Calculated properties

PBE+D3(BJ) run on TiSnS4 (Cm) finished: mean spacing of neighbouring layers = 5.646 Å
PBE+rVV10L run on scotlandite (PbSO3), (010) surface, 5.4 Å film finished: IP = 6.18 eV
r2SCAN meta-GGA run on ordered Cd0.75Mg0.25Se (R-3m, No. 166), neutral selenium vacancy (next to 6 Cd), 32-atom cell finished: density of electronic states g(E) within roughly 0.4 eV on either side of the Fermi level = 0.120 states/eV per atom
DFT (PBE) run on WSiC2 (P63mc, No. 186), (11-20) surface, 6.2 Å film finished: specific surface energy = 1.94 J m-2
DFT-LDA run on ZnSiO3 (C2/m, No. 12) (remark: doubtful) finished: reciprocal of the direction-averaged inverse hole effective mass = 1.862 m0
DFT (PBEsol) run on MgZn2O3 (Imm2, No. 44), (010) surface, 14.5 Å film finished: specific surface energy = 1.07 J m-2
revPBE run on In2GaAs2Sb (P3m1, No. 156), neutral indium vacancy (next to 3 As and 1 Sb), 24-atom cell finished: density of electronic states g(E) within roughly 0.4 eV on either side of the Fermi level = 0.346 states/eV per atom
DFT (PBE) run on ordered WGe0.5Si1.5 (Amm2, No. 38) finished: E_form = -0.21 eV/atom